First-principles data

Crystal, Functional, Remark, Doublet energy relative to the quartet state [kJ/mol]
gaseous Ir(NH2)F5, ωB97M-V//ωB97X-D3(BJ), "the doublet is spin-contaminated, so the true gap may be twice this; strong spin-orbit coupling is left out", 8.5